DFT-PBEsol predicts that SmPtGe [Pnma, No. 62] has an Allen–Dynes logarithmic average frequency of 10.9 meV, a λ_L (clean limit) of 67 nm, a coherence length ξ of the defect-free superconductor of 279 nm, a Fermi-surface variation of the superconducting energy gap Δ of 38 % and a λ × mean-squared phonon energy of 87 meV². DFT-PBEsol gives Th2SeI2 [R-3m] an Allen–Dynes logarithmic average frequency of 4.3 meV and a λ × mean-squared phonon energy of 26 meV². DFT-PBEsol gives Ca3LaIn4 [R-3m, No. 166] an Allen–Dynes logarithmic average frequency of 7.7 meV, a λ_L (clean limit) of 58 nm, a coherence length ξ of the defect-free superconductor of 831 nm and a λ × mean-squared phonon energy of 57 meV². DFT-PBEsol gives Ti2V3C5 [C2/m, No. 12] an Allen–Dynes logarithmic average frequency of 35.8 meV, a λ_L (clean limit) of 57 nm, a coherence length ξ of the defect-free superconductor of 49 nm, a Fermi-surface variation of the superconducting energy gap Δ of 51 % and a λ × mean-squared phonon energy of 1318 meV². DFT-PBEsol predicts that La3Ni2B2N3 [I4/mmm, No. 139] has an Allen–Dynes logarithmic average frequency of 27.4 meV, a λ_L (clean limit) of 56 nm, a coherence length ξ of the defect-free superconductor of 462 nm, a Fermi-surface variation of the superconducting energy gap Δ of 90 % and a λ × mean-squared phonon energy of 647 meV². DFT-PBEsol predicts that Sc3GaN2 [P6_3/mmc, No. 194] has an Allen–Dynes logarithmic average frequency of 10.5 meV, a λ_L (clean limit) of 63 nm, a coherence length ξ of the defect-free superconductor of 173 nm, a Fermi-surface variation of the superconducting energy gap Δ of 252 % and a λ × mean-squared phonon energy of 345 meV². DFT-PBEsol gives La2Cu15Al2 [R-3m, No. 166] an Allen–Dynes logarithmic average frequency of 12.2 meV, a λ_L (clean limit) of 68 nm, a coherence length ξ of the defect-free superconductor of 384 nm and a λ × mean-squared phonon energy of 127 meV². DFT (r2SCAN) predicts that CaHfPt2 [Fm-3m] has an Allen–Dynes logarithmic average frequency of 6.09 meV, a r2SCAN London penetration depth λ_L in the clean limit of 36 nm, a clean-limit coherence length (r2SCAN) of 516 nm, a superconducting gap variation over the Fermi surface (r2SCAN) of 61 % and a λ_ep⟨(ħω)²⟩ with the r²SCAN functional of 44 meV².